CoNi8Ir2 [C2/m] / r2SCAN meta-GGA / saturation magnetization: 0.85 T / spin polarization at EF: -61 %
Na3Cr2VTe6 [C2/m, no. 12] / r2SCAN+rVV10 / saturation magnetization: 0.30 T / spin polarization at EF: 79 %
Na3Tl2CaO6 [C2/m, no. 12] / r2SCAN meta-GGA / saturation magnetization: 0.072 T / spin polarization at EF: -100 %
Ca2MgPtO6 [P21/c] / r2SCAN meta-GGA / saturation magnetization: 0.20 T / spin polarization at EF: -88 %
RbFeCrF6 [C2, no. 5] / r2SCAN+U / saturation magnetization: 0.54 T
KTlWF6 [P-31c, no. 163] / r2SCAN+U / saturation magnetization: 0.13 T
BiVO3F [P2_1/c, no. 14] / r2SCAN+U / saturation magnetization: 0.14 T
Rb2Sc2PaSe6 [C2/m, no. 12] / r2SCAN+rVV10 / saturation magnetization: 0.035 T
Ta4MoOSe9 [R3m] / r2SCAN+rVV10 / saturation magnetization: 0.053 T / spin polarization at EF: 15 %
WCr [Pm-3m, no. 221] / r2SCAN meta-GGA / saturation magnetization: 0.026 T / spin polarization at EF: -37 %
CsNa2NpF6 [R3, no. 146] / r2SCAN meta-GGA / saturation magnetization: 0.27 T
Ca2NiTaO6 [P2_1/m, no. 11] / r2SCAN+U / saturation magnetization: 0.10 T / spin polarization at EF: 100 %